sodium tetrathioarsenate (Na<sub>3</sub>AsS<sub>4</sub>) [No. 217] / DFT-PBEsol / computed minimum direct energy gap: 1.389 eV
CdHgS<sub>2</sub> [No. 31] / DFT-PBEsol / computed minimum direct energy gap: 0.160 eV